{"formula": "Mo2Ru5GaB2", "sg": "P4/mbm", "xc": "DFT (r2SCAN)", "average interband ε₂ between 800 and 2500 nm": 36}
{"formula": "Ni4VZn", "sg": "C2/m", "xc": "DFT (r2SCAN)", "per-atom electron population of the occupied V(3d) states": 4.0, "band center ε_3d − E_F of occupied V states [eV]": -2.26, "per-atom electron population of the occupied Ni(3d) states": 8.9, "band center ε_3d − E_F of occupied Ni states [eV]": -1.95, "per-atom electron population of the occupied Zn(3d) states": 10, "band center ε_3d − E_F of occupied Zn states [eV]": -7.41}
{"formula": "Ni12P7Tm2", "sg": "P-6", "xc": "DFT (r2SCAN)", "interband contribution to ε_2 at 0.5 eV": 92, "interband contribution to ε_2 at 0.75 eV": 47, "interband contribution to ε_2 at 1 eV": 41, "interband contribution to ε_2 at 1.25 eV": 28, "interband contribution to ε_2 at 1.5 eV": 20, "interband contribution to ε_2 at 2 eV": 14}
{"formula": "BaSnTe2", "sg": "P21/c", "xc": "r2SCAN+rVV10", "bulk-to-shear modulus ratio": 1.74, "longitudinal sound velocity [km/s]": 2.42, "shear-wave speed c_s [km/s]": 1.38, "Debye sound velocity v_D [km/s]": 1.53, "T_Debye [K]": 137, "minimum lattice thermal conductivity κ_min [W/m·K]": 0.26}
{"formula": "HfFe3Ge2", "sg": "P63/mmc", "xc": "DFT (r2SCAN)", "net spin moment [μ_B/atom]": 0.00}
{"formula": "C15H14Cl2FNO3", "sg": "P-1", "xc": "r2SCAN+rVV10", "nearest-neighbour H–N distance [Å]": 1.02, "nearest-neighbour C–H distance [Å]": 1.08, "nearest-neighbour C–O distance [Å]": 1.22, "nearest-neighbour C–F distance [Å]": 1.34, "nearest-neighbour C–C distance [Å]": 1.38, "nearest-neighbour C–Cl distance [Å]": 1.73}
{"formula": "MnCrO4", "sg": "P21/c", "xc": "r2SCAN+U", "nearest-neighbour Cr–O distance [Å]": 1.62, "nearest-neighbour Mn–O distance [Å]": 2.09}
{"formula": "GeNb2O6", "sg": "R3m", "xc": "DFT (r2SCAN)", "linear pressure coefficient of E_g [meV/GPa]": -45.1, "computed band gap volume deformation potential [eV]": 2.72, "computed rate of change of the minimum vertical gap with the natural logarithm of volume [eV]": 2.68, "bulk modulus under hydrostatic loading [GPa]": 60.3}